Computed values

the elementary step Mo(NH3)I2* → Mo(NH3)I* + I* on β-Mo2N(001) (Mo/N termination) was studied in r²SCAN+rVV10//rev-vdW-DF2 (remark: the same calculation in rev-vdW-DF2 missed its lab check; the saddle has no imaginary mode on a rigid slab; the saddle is mainly another motion than the bond's breaking), where its activation energy (Ea) relative to the adsorbed reactant state equals 0.02 eV.

S on O's site next to Ta on Hf's site in monoclinic HfO2 (space group P21/c) (charge 0, spin 1/2, on the O site with 3 Hf at a mean 2.08 Å, about C1 symmetry, nucleus: O with 1 Ta at 2.11 Å and 3 Hf at 2.14 to 2.25 Å, 2.11 Å from the atom with the most spin) was studied in PBEsol on HSE06 geometries (remark: the sign means little, as η is near 1), where its oxygen-17 quadrupole coupling constant (QCC) equals -0.89 MHz.

the aqueous conversion of [TiCl2(OH)2(H2O)2]⁻ (distorted octahedral, doublet) to [TiCl2(OH)2]⁻ (tetrahedral, doublet) (balanced by liquid water) was studied in r²SCAN-D4/SMD//B3LYP-D4 with no outer waters (remark: not checked against measurements), where its standard Gibbs free energy change at 25 °C equals 9.2 kJ mol⁻¹.

the reaction Pt(CH3)3(Cp)* → Pt(CH3)2(Cp)* + CH3* on Si-terminated PtSi(011) (axes b < a < c) precovered with 17.7 Pt per nm² (1.58 nm² cell) was studied in RPBE//rev-vdW-DF2 (remark: the barrier may be far too high, as the path may not begin at the reactant's lowest pose; it binds differently on the clean surface), where its ΔETS relative to the clean surface (gas-phase reference for both) equals 0.42 eV.

The (Hf_Al–Si_Al) defect complex in alpha-alumina (charge +1, spin 1/2, about C3 symmetry, nucleus: Al with 6 O at 1.81 to 2.01 Å, 3.8 Å from the atom with the most spin, mean of 3 alike) was studied in r²SCAN on HSE06 geometries (remark: this charge is never the stable one), where its net spin within the atom's Voronoi cell equals 0.003 electrons.

Nb_Rh in the outermost atomic layer of Rh(100) was studied in RPBE on rescaled rev-vdW-DF2 geometries (remark: the same calculation in rev-vdW-DF2 missed its lab check on pure metals), where its substitution energy E_sub (Nb on the Rh site, elemental solid reference states) equals -1.28 eV and its segregation energy relative to the equivalent site 3.7 Å below the surface (negative if this site is favored) equals 0.38 eV.

An In atom (bonded to 6 O; 3.64 Å from the defect) at an O vacancy (charge +2; the missing O was bonded to 1 In, 1 Ga and 1 Zn; nearest metals Ga at 1.8 Å, Zn at 2.1 Å, In at 2.4 Å, Zn at 3.3 Å and In at 3.4 Å) in amorphous In-Ga-Zn oxide (In:Ga:Zn = 5:1:3) was studied in HSE06 on r²SCAN geometries (remark: such values missed their lab check, which had only other elements; a learned potential made the glass), where its C_Q(¹¹⁵In) equals -210 MHz.

Within HSE06-D3(BJ)//r²SCAN+rVV10, the reaction O-GaCl2* + H2O → O-GaCl(OH)* + HCl (co-reactant's ligand exchange; following O-H* + GaCl3 → O-GaCl2* + HCl; the grafted Ga is bonded to one O and one OH of the surface) on hydroxylated cubic bixbyite In2O3(111) with 3.4 bridging OH groups per nm² (1.78 nm² cell) (remark: not checked against measurements) is found to have an adsorption energy prior to reaction, negative for binding of -1.02 eV, a ΔE_rxn from the separated reactants to the separated products of 0.73 eV, a pre-desorption reaction energy, from separated reactants to adsorbed products of 0.24 eV and a desorption energy of the gaseous product of 0.48 eV.

Within scalar-relativistic CCSD(T), a pair of neutral Mn and Tc atoms in vacuum (lowest electronic state found, head-on collision, by centre-of-mass energy) (remark: not checked against measurements) is found to have a turning-point distance for a collision energy of 100 eV of 0.997 Å, a turning-point distance for a collision energy of 300 eV of 0.796 Å, a turning-point distance for a collision energy of 1000 eV of 0.596 Å and a turning-point distance for a collision energy of 3000 eV of 0.4148 Å.

Within r²SCAN on r²SCAN+rVV10 geometries, a free-standing (111) slab of cubic (Fm-3m) ZrO2 with 5 cation layers (with 2 × (O replaced by 2 F) on each face per 45 Å² cell) (remark: not checked against measurements) is found to have a relative energy of the parent bulk polymorph, referenced to bulk monoclinic P21/c of 167.6 meV per cation.

An ordered monolayer of the aminosilane C11H19NSi (O-H* + R-SiMe2(NMe2) → O-SiMe2R* + HNMe2, R = benzyl) on 4H-SiC(0001) with one OH on every top-layer Si atom was studied in optB88-vdW on rev-vdW-DF2 geometries (remark: this kind of calculation missed its lab check; on the hexagonally stacked one of this polytype's two terraces), where its SAM packing density with the lowest energy per adsorbate (2.04 vs 2.44 vs 3.05) equals 2.04 molecules/nm².

Within ωB97M-V/SMD//B3LYP-D4, the aqueous cleavage of the B-O bond of [BF3-OSiH3]⁻ (a cluster model of borosilicate glass) by acid hydrolysis with H3O⁺ (3 further explicit waters, etchant at 1 mol/L, direct path with no adduct) (remark: this method missed its lab check) is found to have an electronic energy of the reactant complex relative to the isolated reactants of -47.3 kJ mol⁻¹, an electronic energy of the transition state relative to the separated reactants (B-O forms, B-O breaks and H transfer) of 51.8 kJ/mol and an electronic energy of the product complex relative to the isolated reactants of -37.8 kJ mol⁻¹.

a (110)-oriented SrTiO3/CaTiO3 perovskite superlattice (3 and 1 cation planes in turn, stress-free, space group Pnc2, pseudocubic axes a ≤ b) was studied in LDA (remark: not checked against measurements; omits the quantum motion that keeps real SrTiO3 non-polar), where its polar displacement parallel to a averaged over titanium sites equals 0.000 Å, its average polar displacement of Ti along b equals 0.000 Å and its mean Ti polar displacement along the c axis equals 0.081 Å.

Within harmonic transition-state theory on optB88-vdW//rev-vdW-DF2, the reaction cyclo[C(O)CH2CH2CHCHCH2CH2CH]* + O* → cyclo[C(O)CH2CH2CCHCH2CH2CH]* + OH* on Pt(111) (remark: the same calculation in rev-vdW-DF2 missed its lab check on barriers) is found to have a log10 of the site-normalized forward rate constant in s⁻¹ at unit coverages, 200 °C of 2.6, a log10 of the site-normalized forward rate constant in s⁻¹ at unit coverages, 300 °C of 4.5, a log10 of the site-normalized forward rate constant in s⁻¹ at unit coverages, 400 °C of 5.8 and a log10 of the reverse rate constant in s⁻¹ at 300 °C, per site at unit coverages of 4.4.

Within r2SCAN, V on Zr's site at the coherent twin boundary through the cations on (111) in ZrN (space group Fm-3m) is found to have a net atomic charge of V from Bader analysis, site nearest the fault plane of 1.27 e, a d_min(V–X) at the site nearest the fault plane, X = any neighboring atom of 2.301 Å, a Bader charge of V far from the fault of 1.44 e, a shortest bond length of V in the bulk-like region away from the fault of 2.257 Å and a relaxation volume Ω_rel in the bulk-like region distant from the fault of -4.1 Å^3.

Pca2_1 HfO2:Sr with 3.12% Sr on the cation sublattice and 1.56% compensating plus 1.56% uncompensated V_O on the O sublattice (stress-free, one quasi-random Hf31SrO62 cell, single domain, axis 1 the long one and 3 along the polarization as counted from fluorite) was studied in LDA (remark: not checked against measurements), where its stiffness coefficient C44 equals 90 GPa, its stiffness coefficient C55 equals 92 GPa and its stiffness coefficient C66 equals 126 GPa.